First-principles data

* Sc2CoPtC (P4/mmm): DFT-r2SCAN elastic constant C11 277 GPa, elastic constant C12 58.8 GPa, elastic constant C13 86.4 GPa, elastic constant C33 322 GPa, elastic constant C44 55.6 GPa, elastic constant C66 61.5 GPa
* ScZnGaSn (Pmmm): DFT-r2SCAN elastic constant C11 149 GPa, elastic constant C12 45.4 GPa, elastic constant C13 53.9 GPa, elastic constant C22 128 GPa, elastic constant C23 55.2 GPa, elastic constant C33 112 GPa
* Fe3GeTe2 (P63/mmc): r²SCAN+rVV10 elastic constant C11 150 GPa, elastic constant C12 86.1 GPa, elastic constant C13 11.8 GPa, elastic constant C33 50.6 GPa, elastic constant C44 11.8 GPa
* CoPO3F·3H2O (P-1): r²SCAN+U+rVV10 elastic constant C44 10.0 GPa, elastic constant C55 17.2 GPa, elastic constant C66 17.1 GPa, elastic constant C14 -1.7 GPa, elastic constant C15 6.3 GPa, elastic constant C16 -1.1 GPa